Simulation summary

With HSE06 on r²SCAN+rVV10 geometries, we obtain for magnesium- and zirconium-codoped wurtzite GaN, with 12.5% and 12.5% of cation sites occupied, respectively (cell and ions relaxed to zero stress, single Ga36Mg6Zr6N48 SQS cell) (remark: this method missed its lab check) a calculated energy gap (counting any defect levels) of 2.88 eV.
Calculations on non-polar orthorhombic (Pbcn) HfO2 with Cd on 9.38% of the cation sites and compensating vacancies on 4.69% of the O sites (stress-free, one quasi-random Hf29Cd3O61 cell) with r²SCAN+rVV10 (remark: not checked against measurements) yield a calculated energy gap (counting any defect levels) of 3.37 eV.
With HSE06 on r²SCAN+rVV10 geometries, we obtain for tetragonal (P42/nmc) ZrO2 with Ce on 6.25% of the cation sites (stress-free, one quasi-random Zr30Ce2O64 cell) (remark: not checked against measurements) a calculated energy gap (counting any defect levels) of 4.29 eV.
With HSE06 on r²SCAN+rVV10 geometries, we obtain for wurtzite AlN with Sc on 16.7% of the cation sites (stress-free, one quasi-random Al40Sc8N48 cell) (remark: this method missed its lab check) a calculated energy gap (counting any defect levels) of 5.16 eV.
With HSE06 on r²SCAN+rVV10 geometries, we obtain for the P21/c monoclinic phase of ZrO2 with Cd dopants at 9.38% of cation sites and charge-neutralizing O vacancies at 4.69% of sites (cell and ions relaxed to zero stress, single Zr29Cd3O61 SQS cell) (remark: not checked against measurements) a calculated energy gap (counting any defect levels) of 4.64 eV.
Calculations on antipolar orthorhombic (Pbca) ZrO2 with La on 3.12% of the cation sites, Y on 3.12% of the cation sites and compensating vacancies on 1.56% of the O sites (stress-free, one quasi-random Zr30LaYO63 cell) with HSE06 on r²SCAN+rVV10 geometries (remark: not checked against measurements) yield a calculated energy gap (counting any defect levels) of 5.05 eV.
Calculations on polar orthorhombic (Pca21) Hf0.5Zr0.5O2 with Ca on 9.38% of the cation sites and compensating vacancies on 4.69% of the O sites (stress-free, one quasi-random Zr15Hf14Ca3O61 cell) with r²SCAN+rVV10 (remark: not checked against measurements; a more distorted form of the stress-free polar phase is lower) yield a calculated energy gap (counting any defect levels) of 4.10 eV.
Calculations on HfO2:Zr (space group P42/nmc, 50 at.% Zr on a cation basis, dopants successively filling neighboring cation planes ⊥ the polar phase's a axis) (fully relaxed Hf16Zr16O64 supercell) with PBEsol yield a calculated energy gap (counting any defect levels) of 4.17 eV.
Calculations on polar Pca2₁ ZrO2 with cation-site Nb and anion-site N fractions of 3.12% and 1.56% respectively (cell and ions relaxed to zero stress, single Zr31NbO63N SQS cell) with HSE06 on r²SCAN+rVV10 geometries (remark: not checked against measurements) yield a calculated energy gap (counting any defect levels) of 4.59 eV.
With r²SCAN+rVV10, we obtain for zinc and niobium co-doped GaN, hexagonal BN-like polymorph with planarity enforced, 4.17% and 2.08% of cation sites respectively (cell and ions relaxed to zero stress, single Ga45Zn2NbN48 SQS cell) (remark: the same calculation in HSE06 missed its lab check) a calculated energy gap (counting any defect levels) of 1.85 eV.
With HSE06 on r²SCAN+rVV10 geometries, we obtain for polar orthorhombic (Pca21) Hf0.5Zr0.5O2 with Sc on 6.25% of the cation sites and compensating vacancies on 1.56% of the O sites ((001) film, equibiaxial strain 0%, one SQS realization (Hf15Zr15Sc2O63), lowest unconstrained path found for polarization switching in 32 f.u.) a calculated energy gap (at the transition state) of 5.28 eV.
Calculations on polar orthorhombic (Pca21) ZrO2 with Ga on 6.25% of the cation sites and compensating vacancies on 1.56% of the O sites (cell and ions relaxed to zero stress, single Zr30Ga2O63 SQS cell) with HSE06 on r²SCAN+rVV10 geometries (remark: not checked against measurements) yield a calculated energy gap (counting any defect levels) of 5.14 eV.
Calculations on the P21/c monoclinic phase of ZrO2 with Sc dopants at 6.25% of cation sites and charge-neutralizing O vacancies at 1.56% of sites (polar-phase (001) in-plane lattice, ε∥ = +3%, this phase in its lowest-energy epitaxial orientation, single quasirandom Zr30Sc2O63 supercell) with HSE06 on r²SCAN+rVV10 geometries (remark: not checked against measurements) yield a calculated energy gap (counting any defect levels) of 4.97 eV.
Calculations on 12.5% Ce-substituted polar orthorhombic HfO2 (Pca21) with layer-by-layer dopant filling of adjacent cation planes normal to a (fully relaxed Hf28Ce4O64 supercell) with PBEsol (remark: not checked against measurements) yield a calculated energy gap (counting any defect levels) of 2.00 eV.
Calculations on perovskite SrTiO3 ((111) film at -2% biaxial strain, space group P-1) with HSE06 on r²SCAN+rVV10 geometries (remark: not checked against measurements) yield a calculated energy gap of 3.48 eV.
Calculations on layered hexagonal (held flat) Al0.67Sc0.33N with Gd on 12.5% of the cation sites (stress-free, one quasi-random Al26Sc16Gd6N48 cell) with HSE06 on r²SCAN+rVV10 geometries (remark: this method missed its lab check; 4f levels left out) yield a calculated energy gap (counting any defect levels) of 2.13 eV.
With optB86b-vdW, we obtain for a stack of α-In2Se3-type Ga2Se3 (fourfold side down), α-In2Se3-type Ga2Se3 (fourfold side up) and α-In2Se3-type Ga2Se3 (fourfold side down) (bottom to top) in AbBcA BcAaB AbBcA stacking (stacking listed bottom to top, anions in uppercase) (remark: not checked against measurements) a calculated energy gap of 0.66 eV.
With r2SCAN, we obtain for Ce-substituted Pca2₁ ZrO2, 6.25% of cation sites (polar-phase (001) in-plane lattice, ε∥ = -1%, this phase in its lowest-energy epitaxial orientation, single quasirandom Zr30Ce2O64 supercell) (remark: not checked against measurements) a calculated energy gap (counting any defect levels) of 2.38 eV.
With HSE06, we obtain for monoclinic (P21/c) Hf0.5Zr0.5O2 (stress-free, one quasi-random Hf16Zr16O64 cell) a calculated energy gap of 5.43 eV.
With HSE06 on r²SCAN+rVV10 geometries, we obtain for rutile TiO2 ((001) film at +2% biaxial strain, space group I-4) (remark: not checked against measurements; its symmetry isn't settled) a calculated energy gap of 3.47 eV.
With HSE06 on r²SCAN+rVV10 geometries, we obtain for the 180° ferroelectric domain wall parallel to (100) in the polar orthorhombic (Pca2_1) phase of HfO2 (with the tetragonal pattern reversed and the polar layers in register) (remark: not checked against measurements) a calculated energy gap (of a single domain, on the supercell's k-mesh) of 6.11 eV, a calculated energy gap (with the walls, on the supercell's k-mesh) of 6.12 eV, an upward shift of the valence band top from its single-domain position of -0.03 eV and a conduction-band edge shift relative to a single domain of -0.02 eV.
With HSE06 on r²SCAN+rVV10 geometries, we obtain for In- and Nb-codoped o-ZrO2 (Pca2₁), In at 3.12% and Nb at 3.12% of the cation sublattice (all stresses relaxed to zero, one SQS model Zr30InNbO64, homogeneous (not domain-wall) switching with polar and spacer layers swapped) (remark: the band's highest image may be no saddle; another path to the same state is lower) a calculated energy gap (at the transition state) of 5.23 eV.
Calculations on scandium- and fluorine-doped TiO2 anatase (2 Sc in place of titanium and 2 F in place of oxygen in 8 formula units) (minimum-energy configuration among those examined, no residual stress, sp. gr. C2/m) with HSE06 on r²SCAN+rVV10 geometries (remark: not checked against measurements) yield a calculated energy gap of 3.89 eV.
With HSE06 on r²SCAN+rVV10 geometries, we obtain for layered hexagonal (held flat) ZnO with Mg on 50% of the cation sites, with the dopants filling adjacent basal planes in turn (stress-free, Zn24Mg24O48 cell) (remark: this method missed its lab check) a calculated energy gap (counting any defect levels) of 3.70 eV.